{"formula": "gas-phase DEA reaction HfClBr2 + e⁻ → HfBr2 + Cl⁻", "xc": "B2GP-PLYP-D3(BJ)//ωB97X-D3(BJ)", "remark": "not checked against measurements", "thermochemical threshold E_th(0 K) [eV]": 1.69}
{"formula": "gas-phase dissociative electron attachment e⁻ + Sb(NMe2)2 → Sb(NMe2)⁻ + NMe2", "xc": "PBE0-D3(BJ)//ωB97X-D3(BJ)", "remark": "not checked against measurements", "thermochemical threshold E_th(0 K) [eV]": 0.99}
{"formula": "gas-phase dissociative electron attachment e⁻ + InMe(dmae) → InMe⁻ + dmae", "case": "dmae: 2-dimethylaminoethoxo", "xc": "ωB97M-V//ωB97X-D3(BJ)", "remark": "not checked against measurements", "thermochemical threshold E_th(0 K) [eV]": 2.28}
{"formula": "gas-phase ion-pair formation e⁻ + Hhfac → CF3C(O)CHC(CF2)OH⁺ + F⁻ + e⁻", "case": "parent molecule: hexafluoroacetylacetone (enol)", "xc": "PBE0-D3(BJ)//ωB97X-D3(BJ)", "remark": "not checked against measurements", "thermochemical threshold E_th(0 K) [eV]": 10.01}
{"formula": "gas-phase ion-pair formation e⁻ + TeMe(vinyl) → TeMe⁻ + C2H3⁺ + e⁻", "xc": "r2SCAN-D4//ωB97X-D3(BJ)", "remark": "not checked against measurements", "thermochemical threshold E_th(0 K) [eV]": 9.62}
{"formula": "F⁺ fragment ion production via e⁻ + PtF3 → PtF2 + F⁺ + 2e⁻ in the gas phase", "xc": "ωB97M-V//ωB97X-D3(BJ)", "remark": "not checked against measurements", "thermochemical threshold E_th(0 K) [eV]": 19.71}
{"formula": "gas-phase ion-pair formation e⁻ + GeCl3(StBu) → GeCl3⁻ + StBu⁺ (rearranged) + e⁻", "xc": "r2SCAN-D4//ωB97X-D3(BJ)", "remark": "not checked against measurements", "thermochemical threshold E_th(0 K) [eV]": 5.45}
{"formula": "gas-phase dissociative electron attachment e⁻ + Si(allyl)H3 → Si(allyl)H2 + H⁻", "xc": "ωB97M-V//ωB97X-D3(BJ)", "remark": "not checked against measurements", "thermochemical threshold E_th(0 K) [eV]": 3.16}
{"formula": "gas-phase DEA reaction GeH3(CF3) + e⁻ → GeH2(CF3) + H⁻", "xc": "CCSD(T)//ωB97X-D3(BJ)", "remark": "not checked against measurements", "thermochemical threshold E_th(0 K) [eV]": 2.93}
{"formula": "gas-phase dissociative attachment (e + MgF(OH) → OH⁻ + MgF)", "xc": "r2SCAN-D4//ωB97X-D3(BJ)", "remark": "not checked against measurements", "thermochemical threshold E_th(0 K) [eV]": 2.82}
{"formula": "the gas-phase dissociative electron attachment e⁻ + MoCl5(SMe2) → MoCl4(SMe2) + Cl⁻", "xc": "r2SCAN-D4//ωB97X-D3(BJ)", "remark": "not checked against measurements", "thermochemical threshold E_th(0 K) [eV]": -1.57}
{"formula": "the gas-phase dissociative ionization e⁻ + SiF2(OH)2 → SiF2(OH)⁺ + OH + 2 e⁻", "xc": "ωB97M-V//ωB97X-D3(BJ)", "remark": "not checked against measurements", "thermochemical threshold E_th(0 K) [eV]": 14.06}